When H2 adsorbed on a full inhibitor layer of (diethylamino)trimethylsilane (bound by SiMe3(NEt2) → SiC7H18N* + ½ H2; 1.9 per nm²) on bare Ru(0001) (1.57 nm² cell) is calculated with r2SCAN+rVV10 (remark: includes a rearrangement of the surface; the adsorbed molecule has a nearly broken bond), the shortest hydrogen–ruthenium distance, from the molecule to the surface is 1.68 angstrom, the largest adsorption-induced H–H bond stretch in the molecule is 33 % and the Bader net charge of the adsorbate is -0.12 e.
We ran r2SCAN+rVV10 on bis(ethylcyclopentadienyl)ruthenium adsorbed on a full inhibitor layer of octylphosphonic acid (bound by OctPO3H2 → PC8H18O3* + ½ H2; 5.0 per nm²) on bare TiN(100) (1.78 nm² cell) (remark: its electronic state is in doubt) and found that its nearest-neighbor distance from the molecule's Ru to inhibitor H is 3.18 angstrom, its height of the precursor Ru atom above the topmost heavy atom of the undisturbed layer is 2.6 angstrom and its Bader net charge of the adsorbate is 0.02 e.
We ran r2SCAN+rVV10 on the reaction BuSH → SBu* + H* (by S-H scission; BuSH = butanethiol) on hydroxylated monoclinic HfO2(-111), with 2.3 terminal OH and 2.3 bridging OH per nm² (1.31 nm² cell) (remark: this method missed its lab check on barriers) and found that its activation energy E_a referenced to the adsorbed state is 0.08 eV and its transition-state level, with the zero of energy at the separated reactants is -1.18 eV.
When bis(ethylcyclopentadienyl)ruthenium adsorbed on a full inhibitor layer of butanethiol (bound by BuSH → C4H9S* + H*; 0.7 per nm²) on dried amorphous SiO2 surface exposing strained Si sites (free OH density 1.4 nm⁻²) (1.45 nm² surface unit cell, gas-phase pressure of 10 Pa) is calculated with transition-state theory on rev-vdW-DF2//r2SCAN+rVV10 (remark: not checked against measurements; one patch of a glass that a learned potential made; the slab has a lower form; with estimated vibrations), the common logarithm of the fraction of sites occupied by the intact molecule at equilibrium at 250 °C, disregarding reactions is -7.3.
When the reaction [C4H9S]* + Ta(NtBu)(NMe2)3 → NMe2* + [C4H9S]Ta(NtBu)(NMe2)2 (Ta(NtBu)(NMe2)3 = (tert-butylimido)tris(dimethylamido)tantalum) at a full inhibitor layer of butanethiol (bound by BuSH → C4H9S* + ½ H2; 6.1 per nm²), less one molecule per cell, on pristine W(110) (surface cell area 1.48 nm²) is calculated with r2SCAN+rVV10 (remark: not checked against measurements; from a constrained structure, not a true saddle; the reference layer relaxed to a lower form), the transition-state level, with the zero of energy at the separated reactants is 5.06 eV and the activation energy E_a referenced to the adsorbed state is 5.80 eV.
When the reaction Ir(MeCp)(chd) → Ir(chd)* + MeCp* (Ir(MeCp)(chd) = (1,3-cyclohexadiene)(methylcyclopentadienyl)iridium) on pristine Cu(111) (surface cell area 0.88 nm²) is calculated with rev-vdW-DF2//r2SCAN+rVV10 (remark: not checked against measurements), the reaction energy to the adsorbed products relative to the separated reactants (annealed surface) is -0.97 eV.